Q: What does r²SCAN+U and HSE06 give for GdMn2O5 in Pbam?
A: The strongest infrared line is 435 cm-1, the strongest infrared line's intensity is 1713 km/mol, the total infrared intensity is 6995 km/mol and the highest polar longitudinal frequency is 725 cm-1.

Task: estimate the r²SCAN+rVV10 result for cubic AlSb (at 300 K).
Answer: lattice thermal conductivity 56 W/(m K), isotopically pure lattice thermal conductivity 59 W/(m K), lattice thermal conductivity in 100 nm grains 17 W/(m K), lattice thermal diffusivity 44 mm²/s, isochoric heat capacity 1.29 MJ/(m³ K) and heat capacity weighted anharmonic linewidth percent of frequency 0.18
Experimentally, AlSb (F-43m) has a thermal conductivity of 56 W/(m K) (zincblende, polycrystal, 300 K, large grain).

Task: estimate the r²SCAN result for weberite-type La3O7Ta.
Answer: volume 15.2 Å³/atom

Task: estimate the HSE06 + SOC result for electrons in Y2Te4O11 in C2/c.
Answer: Seebeck coefficient at 900 K (doping 1e+18 per cm³) -780 μV/K, Seebeck coefficient at 900 K (doping 1e+19 per cm³) -582 μV/K, Seebeck coefficient at 900 K (doping 1e+20 per cm³) -384 μV/K and Seebeck coefficient at 900 K (doping 1e+21 per cm³) -187 μV/K